DFT results

trigonal ordered CuIn<sub>0.5</sub>Ga<sub>0.5</sub>O<sub>2</sub> [P-3m1] (uniaxial ε_[1-100] = +2.4%, ε<sub>⊥</sub> = 0) was studied in HSE, where its computed smallest direct gap equals 2.897 eV.

Within GGA-PBE, orthorhombic O8 Si1 Zr3 [Cmmm] is found to have a computed smallest direct gap of 2.558 eV.